Computed values

* periclase (magnesium oxide), F dopant on an O site next to a Sc dopant on a Mg site, charge +1, spin 1/2, about C2v symmetry: PBEsol on HSE06 geometries total spin population on the F atoms 0.04 electrons, total spin population on the Mg atoms 0.23 electrons, total spin population on the O atoms 0.23 electrons, total spin population on the Sc atoms 0.50 electrons